Calculated properties

[DFT (r2SCAN)] wurtzite InAs [P63mc], Nb substituting for In, 1 in 18: cell length a = 4.311 angstrom, c-axis length = 7.081 angstrom, average distance from the dopant site to its 4 nearest neighbors = 2.562 angstrom, atomic volume change ΔΩ/Ω0 = 0.047 %
[HSE03] B₄P₂AsSb [Cm], (010) slab, 6.7 Å film: calculated Eg^dir = 1.355 eV
[PBEsol+D3] InAl2P2Sb [P3m1]: DOS within ~0.4 eV of EF = 0.141 states/eV per atom
[HSE12s] Ca₆ZnAl [C2/m]: DOS within ~0.4 eV of EF = 0.658 states/eV per atom
[DFT (LDA)] Mg₂CdZnTe₄ [Amm2], neutral antisite cadmium on the zinc sublattice, 48-atom cell, from the pure elements (remark: doubtful: it includes the strain energy of another functional's geometry): formation energy = -0.16 eV
[PET-OMAD-S (machine-learned potential)] K₂PdS₂ [Pbam]: formation energy = -0.92 eV/atom
[PET-OMat-S (machine-learned potential)] CaLa₂Ni₄Ga₂ [C2/m]: volume per atom = 19.5 Å^3/atom
[DFT (r2SCAN)] LaAl₂C₂ [P-3m1], (10-11) slab, 5.5 Å film: WF = 2.12 eV